First-principles data

formula, symmetry, method, shear modulus (Hill average) [GPa], Young's modulus (Hill average) [GPa], elastic constant C11 [GPa], elastic constant C12 [GPa], elastic constant C13 [GPa], elastic constant C33 [GPa]
NaFeO6I, P312, DFT (PBEsol), 31.43, 80.53, 206.6, 95.90, 17.95, 47.59